r2SCAN+rVV10 predicts that BiGaTe (Cm, #8) has a hole effective mass at 18° from [10−1] of 0.18 m0, a m_h* along b of 0.42 m0 and a hole effective mass at 14° from [101] of 0.69 m0.
r2SCAN meta-GGA gives half-Heusler NbCoGe a V/N of 15.2 Å^3/atom.
r2SCAN meta-GGA gives MnFeAs (Pnma) a net magnetization of 0.51 T and a spin polarization at the Fermi level of 5 %.
r2SCAN+rVV10 predicts that NaTlI2 (R-3m, #166) has a 6s orbital population per Tl atom (occupied states) of 2.0, a thallium 6s band centre (filled states only, valence band top at zero) of -4.21 eV, a 6p orbital population per Tl atom (occupied states) of 0.9, a 5p orbital population per I atom (occupied states) of 5.5 and an iodine 5p band centre (filled states only, valence band top at zero) of -1.72 eV.
r2SCAN shifted to the HSE06 gap gives BaEuInNbO6 (F-43m, #216) a photon energy hν at the 10 per micron onset of direct absorption of 2.95 eV, a coefficient of direct absorption for 589 nm light of 0.00 per μm and a η_max of an ideal 0.5 μm thick solar cell (direct transitions only) of 5.9 %.
r2SCAN meta-GGA predicts that Y2MgAg3 (P-3m1, #164) has a Mg-site V_zz of 0.01 ×10²¹ V/m².
r2SCAN meta-GGA predicts that GdMgPd (P-62m, #189) has a real permittivity ε′ at 633 nm of -9.4 and an optical dielectric constant (imaginary part, 633 nm) of 15.
r2SCAN+rVV10 gives C14H18N4O4 (P21/c, #14) a shortest H–N bond length of 1.03 Å, a shortest C–H bond length of 1.08 Å, a shortest C–O bond length of 1.26 Å, a shortest C–N bond length of 1.33 Å and a nearest-neighbour C–C distance of 1.39 Å.
r2SCAN meta-GGA predicts that Zr3ZnC (Cmmm) has a Zr 4d projected DOS at the Fermi level (states/eV per Zr atom) of 0.73, a Zn 3d projected DOS at the Fermi level (states/eV per Zn atom) of 0.013 and a C 2p projected DOS at the Fermi level (states/eV per C atom) of 0.072.
r2SCAN meta-GGA predicts that TaNb5Mo6 (Immm, #71) has a Bader partial charge averaged over Ta sites of 0.49 e, a Bader partial charge averaged over Nb sites of 0.59 e and a Bader partial charge averaged over Mo sites of -0.57 e.
r2SCAN meta-GGA predicts that SrCaSn6 (P4/mmm, #123) has a Sr-site V_zz of 0.61 ×10²¹ V/m², a Sr-site field-gradient asymmetry parameter of 0.00, an unsigned quadrupole coupling constant (QCC) of Sr of 4.49 MHz, a highest ν_NQR(Sr) of 0.749 MHz, a Ca-site V_zz of -0.29 ×10²¹ V/m² and a Ca-site field-gradient asymmetry parameter of 0.00.
r2SCAN+rVV10 predicts that KLiSb2Se4 (Cmcm, #63) has a mean atoms-in-molecules (AIM) basin volume for K of 21.2 Å3, a mean atoms-in-molecules (AIM) basin volume for Li of 3.5 Å3, a mean atoms-in-molecules (AIM) basin volume for Sb of 22.6 Å3 and a mean atoms-in-molecules (AIM) basin volume for Se of 34.8 Å3.
HSE06 hybrid DFT gives MgCrO3 (P-1) a calculated E_gap of 2.30 eV.
r2SCAN+rVV10 predicts that La6OsCl10 (P-1, #2) has an energy separation between the two highest valence bands of 0.17 eV.
r2SCAN meta-GGA predicts that La7Ir5In6Ge3 (P-6, #174) has a V/N of 24.3 Å^3/atom.
r2SCAN+U+rVV10 gives Fr2VBr6 (I4/mmm, #139) an effective mass of holes in the a–b plane of 2.5 m0 and a hole mass parallel to the c-axis of 1.5 m0.
r2SCAN meta-GGA gives Sc4MgZr (C2/m, #12) a Bader partial charge averaged over Sc sites of 0.68 e, a Bader partial charge averaged over Mg sites of 0.23 e and a Bader partial charge averaged over Zr sites of -2.95 e.
r2SCAN shifted to the HSE06 gap gives K2(PF6)F2 (C2/m) a n_b(589 nm) of 1.32, a real part of the refractive index at 589 nm with the electric field 22° off the a axis of 1.32 and a RI at 589 nm (46° from the c axis) of 1.48.
r2SCAN meta-GGA gives Y2Ge2O7 (P-1, #2) an n-type DOS effective mass of 0.48 m0, an electron effective density of states (Nc) at 300 K of 8.4e+18 cm^-3, an energy separation between the two lowest conduction bands of 1.16 eV, a hole effective mass of 11 m0, a hole DOS effective mass of 9.1 m0 and an effective valence band density of states (300 K) of 6.8e+20 cm^-3.
r2SCAN+U gives NaTlUF6 (P-31c, #163) a heat of formation of -3.27 eV per atom.
r2SCAN meta-GGA predicts that Y5Al2Sn (I4/mcm, #140) has a volume scaling exponent of the magnetic moment of 1.31 and a bulk modulus of 56.7 GPa.
r2SCAN meta-GGA gives K3Ba2PaO6 (C2/m, #12) a 5f orbital population per Pa atom (occupied states) of 1.5, a protactinium 5f band centre (filled states only, valence band top at zero) of -0.95 eV, a 2p orbital population per O atom (occupied states) of 5.1 and an oxygen 2p band centre (filled states only, valence band top at zero) of -1.11 eV.
r2SCAN meta-GGA gives BaAu3Al4 (P4/mmm) an absorption cross section per particle volume (C_abs/V) for a small sphere immersed in water, 400 to 700 nm of 22 μm²/μm³ and an absorption cross section per particle volume (C_abs/V) for a small sphere immersed in water, 700 to 1350 nm of 3.9 μm²/μm³.
r2SCAN meta-GGA gives MgZrTi (P4/nmm) a resistivity × MFP, worst axis of 49.1 ×10⁻¹⁶ Ω m².
r2SCAN+rVV10 predicts that CaSn2S4 (Pnma, #62) has a Ca-site V_zz of 0.81 ×10²¹ V/m², a Ca-site field-gradient asymmetry parameter of 0.17, an unsigned quadrupole coupling constant (QCC) of Ca of 0.804 MHz and a highest ν_NQR(Ca) of 0.172 MHz.
HSE06 hybrid DFT gives CaMn2HfO6 (R3, #146) a calculated direct gap E_g^dir of 1.89 eV and a calculated band gap including spin-orbit coupling of 1.54 eV.
r2SCAN meta-GGA predicts that Ag3Sc3SnSe8 (R-3m, #166) has a real permittivity ε′ at 633 nm of 12 and an optical dielectric constant (imaginary part, 633 nm) of 2.9.
HSE06 hybrid DFT predicts that Cs3Re2SF10 (I4/mmm) has a calculated E_gap of 1.41 eV.
r2SCAN meta-GGA predicts that La2Ni6B (R-3m) has a 450 nm reflectance of 52 %, a 550 nm reflectance of 53 %, a 633 nm reflectance of 54 % and a 650 nm reflectance of 53 %.
r2SCAN+U shifted to the HSE06 gap gives ZnVSF5 (P-1, #2) a long-wavelength limit of the optical refractive index n_∞ of 1.64, an optical dielectric constant of 2.70, an optical anisotropy Δn in the long-wavelength limit of 0.327, a birefringence (λ = 589 nm) of 1.308, a photon energy hν at the 1 per micron onset of direct absorption of 1.76 eV and a calculated E_onset − E_g of 0.00 eV.
r2SCAN+U gives HgCr2(P2O7)2 (P-1, #2) an absolute local spin moment on Cr including SOC of 2.40 μB.
r2SCAN meta-GGA gives Ti3Ni4As4 (Pm, #6) a Ti 3d projected DOS at the Fermi level (states/eV per Ti atom) of 0.41, a Ni 3d projected DOS at the Fermi level (states/eV per Ni atom) of 0.17, an As 4s projected DOS at the Fermi level (states/eV per As atom) of 0.005 and an As 4p projected DOS at the Fermi level (states/eV per As atom) of 0.062.